Calculated properties

KInS [Cmcm, orthorhombic]; vdW-DF; computed smallest direct gap: 0.361 eV
C10H10Br2CdN6O2 [P-1, triclinic]; rVV10; density: 2.451 g/cm³; mean distance to the nearest neighbour: 1.292 Å; lattice constant a: 3.873 Å; lattice constant b: 6.558 Å; lattice constant c: 14.26 Å; mean distance from the Br site to its 6 nearest neighbours: 2.824 Å